First-principles data

CF2 adsorbed on Ru(0001), with a quarter layer of O in hcp hollows (2×2), coverage 0.99 per nm², reacted: split into CF (on Ru) and F (on Ru), 1 C-F bond opened by rev-vdW-DF2 (remark: not checked against measurements; other products may be lower) -> reactive adsorption energy from the gas (negative if exothermic) -3.22 eV
amorphous Ga2O3, Ga atom (neighbours O at 1.90, 1.93, 1.94, 1.94, 2.05 and 2.16 Å; nearest metal Ga at 2.99 Å; 4.32 Å from the defect) at an O vacancy (charge +1; the missing O was bonded to 3 Ga; nearest metals Ga at 1.9 Å, Ga at 2.3 Å, Ga at 2.9 Å, Ga at 3.2 Å and Ga at 3.5 Å) by LAK on r2SCAN geometries (remark: not checked against measurements; a learned potential made the glass; the isotropic part lacks core polarization; this form is never the stable one in HSE06) -> isotropic ⁶⁹Ga hyperfine coupling 24.2 MHz, principal ⁶⁹Ga hyperfine value (smallest in size) 23.8 MHz, principal ⁶⁹Ga hyperfine value (middle in size) 24.1 MHz, principal ⁶⁹Ga hyperfine value (largest in size) 24.8 MHz
an interstitial O2 molecule in amorphous In-Ga oxide (In:Ga = 3:1), charge -1, as a superoxide ion, with O bonded to In at 2.39 Å, In at 2.43 Å, and O bonded to In at 2.38 Å, In at 2.40 Å by DFT-r2SCAN (remark: a learned potential made the glass) -> O-O bond length 1.324 Å, highest harmonic wavenumber of the defect's atoms, with the host held 1163 cm-1, mean Bader charge of that O -0.41 e
gaseous NiBr(NH2)⁺, doublet, cation of: amidobromonickel by ωB97X-D3(BJ) (remark: a ground state's spin is unsure) -> Hirshfeld charge on the Ni atom 0.55 e, Hirshfeld charge on the Br atom 0.06 e, Hirshfeld charge on the amido ligand 0.39 e, Hirshfeld spin population on the Ni atom 1.50, Hirshfeld spin population on the Br atom 0.38, Hirshfeld spin population on the amido ligand -0.89
amorphous SiO2 with 4.1 OH per nm², reaction O-H* + RuO4 → O-RuO3(OH)* at a full inhibitor layer of 2,2,6,6-tetramethyl-3,5-heptanedione (enol) (bound by Hthd + OH* → C11H19O2* + H2O; 1.4 per nm²), 1.45 nm² cell, gas at 10 Pa by transition-state theory on rev-vdW-DF2//r2SCAN+rVV10 (remark: not checked against measurements; one patch of a glass that a learned potential made; the product can fall back, so it assumes a further step that takes 1 s; the reference layer relaxed to a lower form; the slab has a lower form; with estimated vibrations) -> log10 of the net rate per site in s⁻¹, ignoring competing reactions (150 °C) -21.6, log10 of the net rate per site in s⁻¹, ignoring competing reactions (250 °C) -19.8, log10 of the net rate per site in s⁻¹, ignoring competing reactions (350 °C) -18.6
ligand redistribution Ni(CH$_2$CHCH$_2$)$_2$(g) + BH$_3$(g) → NiH(CH$_2$CHCH$_2$)(g) + BH$_2$CH$_2$CHCH$_2$(g) by ωB97X-D3(BJ) -> Ni-H distance (new bond in the first product) 1.49 Å, Ni-H Mayer bond order (new bond in the first product) 0.83, Hirshfeld charge on the Ni in the first product 0.13 e, B-C distance (new bond in the second product) 1.57 Å, B-C Mayer bond order (new bond in the second product) 1.07, Hirshfeld charge on the B in the second product 0.10 e
P in-diffusion saddle point for the Al termination of Al$_3$Ta(110), 1.4 P atoms/nm², between its most stable site on the surface and that 2.15 to 5 Å deep by rev-vdW-DF2 (remark: the saddle leads to a state with a displaced host atom) -> vibrational frequency of P in the fixed host (lower of two modes across the path) 244 cm⁻¹, vibrational frequency of P in the fixed host (higher of two modes across the path) 409 cm⁻¹
rutile-phase TiO$_2$ containing 1 Pb and 2 Ta in place of Ti atoms per 8 formula units, clamped single-domain crystal at 0 K, lowest-energy atomic arrangement found, optimized at zero stress, space group Cm, referred to ideal rutile axes a ≤ b by DFT-PBEsol (remark: the same calculation in r2SCAN+rVV10 missed its lab check; the cell is polar, so this may be a frozen ferroelectric's response; undoped rutile TiO2 comes out much too soft) -> permittivity between fields of ±1 MV/cm (along c) 39.7, polarization induced by 1 MV/cm (along c, in the stiffer sense) 3.36 μC/cm², energy density stored at 1 MV/cm (along c, in the stiffer sense) 1.67 J/cm³, polarization induced by 1 MV/cm (along c, in the softer sense) 3.50 μC/cm², energy density stored at 1 MV/cm (along c, in the softer sense) 1.76 J/cm³